At the r2SCAN meta-GGA level, Zn2GeAs4 in Pnma shows a rms displacement at 298 K (Zn, a) of 0.112 Å, a rms displacement at 298 K (Zn, b) of 0.122 Å, a rms displacement at 298 K (Zn, c) of 0.104 Å, a rms displacement at 298 K (Ge, a) of 0.096 Å, a rms displacement at 298 K (Ge, b) of 0.086 Å and a rms displacement at 298 K (Ge, c) of 0.091 Å. At the r2SCAN meta-GGA level, rhombohedral KCrSe2 in R-3m shows a rms displacement at 298 K (K, c) of 0.119 Å, a rms displacement at 298 K (K, perpendicular to c) of 0.127 Å, a rms displacement at 298 K (Cr, c) of 0.090 Å, a rms displacement at 298 K (Cr, perpendicular to c) of 0.079 Å, a rms displacement at 298 K (Se, c) of 0.090 Å and a rms displacement at 298 K (Se, perpendicular to c) of 0.087 Å. At the r2SCAN meta-GGA level, Li2CdSiS4 in Pmn21 shows a rms displacement at 298 K (Li, a) of 0.141 Å, a rms displacement at 298 K (Li, b) of 0.142 Å, a rms displacement at 298 K (Li, c) of 0.147 Å, a rms displacement at 298 K (Cd, a) of 0.124 Å, a rms displacement at 298 K (Cd, b) of 0.133 Å and a rms displacement at 298 K (Cd, c) of 0.128 Å. According to r2SCAN meta-GGA, monoclinic MgZn2(AsO4)2 in P2_1/c has a rms displacement at 298 K (As, a) of 0.069 Å, a rms displacement at 298 K (As, b) of 0.079 Å, a rms displacement at 298 K (As, c) of 0.084 Å, a rms displacement at 298 K (O, a) of 0.099 Å, a rms displacement at 298 K (O, b) of 0.097 Å and a rms displacement at 298 K (O, c) of 0.105 Å. At the r2SCAN meta-GGA level, D019 WIr3 in P6_3/mmc shows a rms displacement at 298 K (W, c) of 0.046 Å, a rms displacement at 298 K (W, perpendicular to c) of 0.045 Å, a rms displacement at 298 K (Ir, c) of 0.047 Å and a rms displacement at 298 K (Ir, perpendicular to c) of 0.046 Å. According to r2SCAN meta-GGA, tetragonal CaCo2P2 in I4/mmm has a rms displacement at 298 K (Ca, c) of 0.074 Å, a rms displacement at 298 K (Ca, perpendicular to c) of 0.075 Å, a rms displacement at 298 K (Co, c) of 0.074 Å, a rms displacement at 298 K (Co, perpendicular to c) of 0.063 Å, a rms displacement at 298 K (P, c) of 0.081 Å and a rms displacement at 298 K (P, perpendicular to c) of 0.063 Å. According to r2SCAN meta-GGA, orthorhombic lithium iron nitride in Ibam has a rms displacement at 298 K (N, a) of 0.072 Å, a rms displacement at 298 K (N, b) of 0.073 Å and a rms displacement at 298 K (N, c) of 0.072 Å. At the r2SCAN meta-GGA level, trigonal Y6MnSi2S14 in P3 shows a rms displacement at 298 K (S, c) of 0.088 Å and a rms displacement at 298 K (S, perpendicular to c) of 0.086 Å.